{"formula": "InSiS3", "case": "neutral Si-on-In antisite in a sheet, 30-atom cell", "xc": "r2SCAN", "remark": "doubtful", "IP [eV]": 4.96}
{"formula": "GdPdAl", "sg": "P-62m", "case": "(10-10) surface, 12.4 Å film", "xc": "PBEsol+DMFT", "remark": "4f levels left out", "calculated bandgap [eV]": 0.00}